formula, system, functional, remark, result
otherwise Br-covered Si(001)-2×1, "reaction SiH2Cl2(g) → SiH2Cl* + Cl* (dissociative adsorption) at the two atoms of one dimer (bare Si and bare Si), 2.36 nm² cell", transition-state theory on HSE06-D3(BJ)//r²SCAN+rVV10 with a ωB97M-V cluster correction, r2SCAN+rVV10 missed its lab check on barriers, "log10 r (r in s⁻¹ per free site), from the gas phase at 1 Torr and 600 °C 3.9; log10 r (r in s⁻¹ per free site), from the gas phase at 1 Torr and 800 °C 3.5; log10 r (r in s⁻¹ per free site), from the gas phase at 1 Torr and 1000 °C 3.2; log10 of the rate coefficient in s⁻¹ for crossing the barrier out of the adsorbed state at 400 °C 10.4; log10 of the rate coefficient in s⁻¹ for crossing the barrier out of the adsorbed state at 600 °C 10.9; log10 of the rate coefficient in s⁻¹ for crossing the barrier out of the adsorbed state at 800 °C 11.2"
α-cristobalite SiO2(101) with 4.9 F per nm², "ligand transfer F* + Ga(CH3)3 → CH3* + GaF(CH3)2, which hands CH3 to a top Si atom (originally bonded to 3 O and 1 F), 1.63 nm² cell", transition-state theory on HSE06-D3(BJ)//r²SCAN+rVV10, r2SCAN+rVV10 missed its lab check on barriers, "log10 r (r in s⁻¹ per free site) from the gas phase at 1 Torr, 150 °C -9.0; log10 r (r in s⁻¹ per free site) from the gas phase at 1 Torr, 250 °C -7.4; log10 r (r in s⁻¹ per free site) from the gas phase at 1 Torr, 350 °C -6.3; log10 of the unimolecular rate constant in s⁻¹ at 150 °C, adsorbed state to transition state -1.5; log10 of the unimolecular rate constant in s⁻¹ at 250 °C, adsorbed state to transition state 0.9; log10 of the unimolecular rate constant in s⁻¹ at 350 °C, adsorbed state to transition state 2.5"
silicon (001) with a three-layer germanium overlayer and a clean (2×1) surface, "reaction AsH3(g) → AsH2* + H* (dissociative adsorption) at the two atoms of one dimer (bare Ge and bare Ge), 2.36 nm² simulation cell", transition-state theory on rev-vdW-DF2//r²SCAN+rVV10, r2SCAN+rVV10 missed its lab check on barriers, "log10 r (r in s⁻¹ per free site), from the gas phase at 1 Torr and 400 °C 0.8; log10 r (r in s⁻¹ per free site), from the gas phase at 1 Torr and 600 °C 1.2; log10 r (r in s⁻¹ per free site), from the gas phase at 1 Torr and 800 °C 1.5; log10 r (r in s⁻¹ per free site), from the gas phase at 1 Torr and 1000 °C 1.8; log10 of the rate coefficient in s⁻¹ for crossing the barrier out of the adsorbed state at 400 °C 6.9; log10 of the rate coefficient in s⁻¹ for crossing the barrier out of the adsorbed state at 600 °C 8.2"
(2×1)-reconstructed Ge(100) surface with each dimer atom capped by a single H, "etch step (*Ge)GeF3 + HF(g) → *GeH + GeF4(g) (HF breaking the last Ge-Ge back bond; once the site has reacted with 2 HF), lateral cell size: 1.28 nm²", transition-state theory on HSE06-D3(BJ)//r²SCAN+rVV10 with a ωB97M-V cluster correction, r2SCAN+rVV10 missed its lab check on barriers; a lower path may exist, log₁₀ of the barrier-crossing rate (s⁻¹ per free site) from the gas phase at 25 °C and 1 Torr -29.9; log₁₀ of the barrier-crossing rate (s⁻¹ per free site) from the gas phase at 250 °C and 1 Torr -15.9; log₁₀ of the barrier-crossing rate (s⁻¹ per free site) from the gas phase at 600 °C and 1 Torr -8.3; common logarithm of the rate coefficient in s⁻¹ for crossing the barrier from the adsorbed state at 25 °C -25.6; common logarithm of the rate coefficient in s⁻¹ for crossing the barrier from the adsorbed state at 250 °C -9.3; common logarithm of the rate coefficient in s⁻¹ for crossing the barrier from the adsorbed state at 600 °C -0.7